Simulation summary

Task: estimate the HSE03 result for HfZr3V4Sn4 (space group Amm2) (remark: doubtful: the cell and its end members may not have kept one structure).
Answer: energy of mixing from HfVSn and ZrVSn in the I4/mmm structure -1.606 meV/atom